DFT results

At the r²SCAN+rVV10//rev-vdW-DF2 level, atomic Br adsorbed on Si-terminated Mo3Si(110) precovered with 14.8 Si per nm² (supercell area of 1.35 nm²) (remark: the same calculation in rev-vdW-DF2 missed its lab check on clean surfaces; the surface itself rearranges; the layer has a lower arrangement that the search missed) shows an adsorption energy (negative if bound) of -2.86 eV and a change in adsorption energy from the clean surface (positive if weaker) of 0.11 eV. According to r²SCAN+rVV10//rev-vdW-DF2, NiCp(NO) adsorbed on Ni-terminated δ-Ni2Si(100) (axes b < a < c) precovered with 5.7 CH3 per nm² (supercell area of 1.05 nm²) (remark: the same calculation in rev-vdW-DF2 missed its lab check on clean surfaces; the layer rearranges into a higher form than its reference, and a lower one may exist) has an adsorption energy (negative if bound) of -1.76 eV. According to HSE06-D3//r²SCAN+rVV10, WF6 on β-Si3N4(0001) (6.0 Cl/nm², 6.0 NH/nm²) (adsorbed without dissociation, 0.67/nm²) (remark: not checked against measurements; at best metastable, as a reacted form is lower in r2SCAN+rVV10) has an adsorption energy (negative if bound) of -0.29 eV. According to rev-vdW-DF2, CH3 on Rh(211) in the presence of 7.5 nm⁻² of preadsorbed CH3 (supercell area of 1.07 nm²) (remark: this method missed its lab check on clean surfaces) has an adsorption energy (negative if bound) of -1.31 eV and a change in adsorption energy from the clean surface (positive if weaker) of 1.11 eV. At the rev-vdW-DF2 level, atomic nitrogen on the cobalt (0001) surface with all fcc hollow sites occupied by hydrogen (θ = 1.19 nm⁻²) (remark: not checked against measurements; at best metastable, as a reacted form is lower in r2SCAN+rVV10) shows an adsorption energy (negative if bound) of -4.18 eV and an adsorption energy (against half a free N2 molecule) of 0.98 eV. At the RPBE//rev-vdW-DF2 level, CH3 adsorbed on Si-terminated tetragonal WSi2(112) precovered with 18.5 W per nm² (1.24 nm² cell) (remark: the same calculation in rev-vdW-DF2 missed its lab check on clean surfaces; the layer is metastable) shows an adsorption energy (negative if bound) of -2.65 eV and a change in adsorption energy from the clean surface (positive if weaker) of -0.11 eV. According to optB88-vdW//rev-vdW-DF2, NH3 on ruthenium(0001) with a Me-amd precoverage of 1.9 per nm² (1.59 nm² cell, Me-amd: N,N'-dimethylacetamidinate) (remark: the same calculation in rev-vdW-DF2 missed its lab check on clean surfaces) has an adsorption energy (negative if bound) of -0.96 eV. At the rev-vdW-DF2 level, Mo(CH2CHCH2)Cp(CO)2 adsorbed on Mo(321) precovered with 10.8 NH per nm² (supercell area of 1.67 nm²) (remark: this method missed its lab check on clean surfaces; an adsorbed state may be short-lived; it may split as it lands) shows an adsorption energy (negative if bound) of -0.68 eV. According to RPBE//rev-vdW-DF2, Co(acac)2 adsorbed on Co/Si-terminated CoSi(100) precovered with 6.4 Cl per nm² (1.56 nm² cell, acac: acetylacetonate) (remark: the same calculation in rev-vdW-DF2 missed its lab check on clean surfaces) has an adsorption energy (negative if bound) of 0.14 eV. At the r²SCAN+rVV10//rev-vdW-DF2 level, adsorbed HCl on the silicon-terminated (10-12) surface of NbSi2 already bearing 3.9 SiCl per square nanometer (supercell area of 1.53 nm²) (remark: the same calculation in rev-vdW-DF2 missed its lab check on clean surfaces) shows an adsorption energy (negative if bound) of -0.29 eV and a change in adsorption energy from the clean surface (positive if weaker) of -0.07 eV. According to RPBE//rev-vdW-DF2, AlH2(acac) adsorbed on Al/Cu-terminated η2-CuAl(001) (axes b < c < a) (acac: acetylacetonate) (remark: the same calculation in rev-vdW-DF2 missed its lab check) has an adsorption energy (negative if bound) of -1.10 eV and a formation energy (against Al(s), CH4(g), H2O(g) and H2(g)) of 4.08 eV. At the RPBE//rev-vdW-DF2 level, Ru(acac)2(CO)2 adsorbed on Al-terminated RuAl(100) (acac: acetylacetonate) (remark: the same calculation in rev-vdW-DF2 missed its lab check) shows an adsorption energy (negative if bound) of -2.20 eV. At the ωB97M-V//r²SCAN+rVV10 level, InMe3 adsorbed on fluorinated bixbyite Y2O3(111), with 9.3 F per nm² (adsorbed without dissociation, 0.52/nm²) (remark: not checked against measurements; one of several forms of this termination) shows an adsorption energy (negative if bound) of -1.41 eV. According to r²SCAN+rVV10, OH on InP(100) (2×2) with P dimers each bearing a single H (adsorbed without dissociation, 0.72/nm²) (remark: not checked against measurements; a bond of the surface opens) has an adsorption energy (negative if bound) of -2.44 eV. According to rev-vdW-DF2, AsH3 on an otherwise clean Pd(111) surface (adsorbed without dissociation, 0.95/nm²) (remark: the same calculation in r2SCAN+rVV10 missed its lab check; at best metastable, as a reacted form is lower in r2SCAN+rVV10) has an adsorption energy (negative if bound) of -1.19 eV. According to r²SCAN+rVV10//rev-vdW-DF2, AlI3/Al3Ta(110) (Al-terminated, Al precoverage 17.2 nm⁻²) (supercell area of 1.4 nm²) (remark: the same calculation in rev-vdW-DF2 missed its lab check on clean surfaces) has an adsorption energy (negative if bound) of -1.42 eV and a change in adsorption energy from the clean surface (positive if weaker) of 1.32 eV.